Calculated properties

Crystal; Space group; Method; Result
ordered NiGe₀.₂₅Si₀.₇₅; P2₁/m, monoclinic; r2SCAN; "occupation n_3d per Ni atom 8.9; normalized first moment of the occupied Ni 3d projected density of states about EF -2.95 eV; occupation n_4s per Ge atom 1.5; normalized first moment of the occupied Ge 4s projected density of states about EF -9.45 eV; occupation n_4p per Ge atom 2.9; normalized first moment of the occupied Ge 4p projected density of states about EF -4.59 eV"
Mg7SiN6; Ibam; r2SCAN; "occupation n_3p per Si atom 1.1; Si 3p-band center vs. VBM (occupied states) -4.44 eV; occupation n_2p per N atom 4.9; N 2p-band center vs. VBM (occupied states) -2.19 eV"
Ga₃AuPt₂Mg₃; P-62m, hexagonal; r2SCAN; "occupation n_5d per Pt atom 9.3; normalized first moment of the occupied Pt 5d projected density of states about EF -3.56 eV; occupation n_5d per Au atom 9.6; normalized first moment of the occupied Au 5d projected density of states about EF -5.64 eV; occupation n_4s per Ga atom 1.5; normalized first moment of the occupied Ga 4s projected density of states about EF -6.56 eV"
Au₂MgLu; Fm-3m, cubic; r2SCAN; "occupation n_5d per Lu atom 2.6; normalized first moment of the occupied Lu 5d projected density of states about EF -2.96 eV; occupation n_4f per Lu atom 14; normalized first moment of the occupied Lu 4f projected density of states about EF -5.18 eV; occupation n_5d per Au atom 9.6; normalized first moment of the occupied Au 5d projected density of states about EF -5.06 eV"
AlSb; F-43m, cubic; r²SCAN+rVV10; "occupation n_3p per Al atom 1.9; occupation n_5s per Sb atom 1.4; Sb 5s-band center vs. VBM (occupied states) -9.44 eV; occupation n_5p per Sb atom 3.6; Sb 5p-band center vs. VBM (occupied states) -2.56 eV"
Sn₃CuBa; I4mm, tetragonal; r2SCAN; "occupation n_5p per Sn atom 2.9; normalized first moment of the occupied Sn 5p projected density of states about EF -3.00 eV"
Cr4InGaN2; P-6m2; r2SCAN; "occupation n_3d per Cr atom 4.8; normalized first moment of the occupied Cr 3d projected density of states about EF -2.71 eV; occupation n_5s per In atom 1.0; normalized first moment of the occupied In 5s projected density of states about EF -6.75 eV; occupation n_5p per In atom 2.3; normalized first moment of the occupied In 5p projected density of states about EF -4.21 eV"
Ti6Ga2C; P4/mmm; r2SCAN; "occupation n_3d per Ti atom 2.9; normalized first moment of the occupied Ti 3d projected density of states about EF -1.75 eV; occupation n_4s per Ga atom 1.2; normalized first moment of the occupied Ga 4s projected density of states about EF -7.07 eV; occupation n_4p per Ga atom 2.7; normalized first moment of the occupied Ga 4p projected density of states about EF -2.58 eV"
C10H10F2S2; P-1; r²SCAN+rVV10; "occupation n_2p per C atom 2.8; C 2p-band center vs. VBM (occupied states) -5.63 eV; occupation n_1s per H atom 0.7; H 1s-band center vs. VBM (occupied states) -6.03 eV; occupation n_3p per S atom 4.0; S 3p-band center vs. VBM (occupied states) -2.42 eV"
HoK₃Si₃O₉; Pmn2₁, orthorhombic; r2SCAN; "occupation n_2p per O atom 5.2; O 2p-band center vs. VBM (occupied states) -2.01 eV"
V2CrCo; P4/mmm; r2SCAN; "occupation n_3d per V atom 3.9; normalized first moment of the occupied V 3d projected density of states about EF -1.89 eV; occupation n_3d per Cr atom 5.2; normalized first moment of the occupied Cr 3d projected density of states about EF -1.81 eV; occupation n_3d per Co atom 7.8; normalized first moment of the occupied Co 3d projected density of states about EF -2.40 eV"
Al2CO; I-42d; r2SCAN; "occupation n_3p per Al atom 1.2; Al 3p-band center vs. VBM (occupied states) -5.30 eV; occupation n_2p per C atom 4.0; C 2p-band center vs. VBM (occupied states) -1.61 eV; occupation n_2p per O atom 5.1; O 2p-band center vs. VBM (occupied states) -5.73 eV"
PuICl; P3m1; r²SCAN+rVV10; "occupation n_6d per Pu atom 1.7; occupation n_5f per Pu atom 5.7; normalized first moment of the occupied Pu 5f projected density of states about EF -0.97 eV; occupation n_5p per I atom 5.0; normalized first moment of the occupied I 5p projected density of states about EF -4.26 eV; occupation n_3p per Cl atom 5.2"
La₄As₃O₄; Amm2, orthorhombic; r2SCAN; "occupation n_5d per La atom 1.3; normalized first moment of the occupied La 5d projected density of states about EF -3.52 eV; occupation n_4f per La atom 0.2; normalized first moment of the occupied La 4f projected density of states about EF -2.74 eV; occupation n_4s per As atom 1.6; normalized first moment of the occupied As 4s projected density of states about EF -10.16 eV"
TbNaS₂; R-3m, rhombohedral; r2SCAN; "occupation n_5d per Tb atom 1.8; occupation n_3p per S atom 4.9; S 3p-band center vs. VBM (occupied states) -1.51 eV"
SnCaSe₂; P4/mmm, tetragonal; r²SCAN+rVV10; "occupation n_5s per Sn atom 1.9; normalized first moment of the occupied Sn 5s projected density of states about EF -6.52 eV; occupation n_5p per Sn atom 1.8; occupation n_4p per Se atom 5.0; normalized first moment of the occupied Se 4p projected density of states about EF -3.59 eV"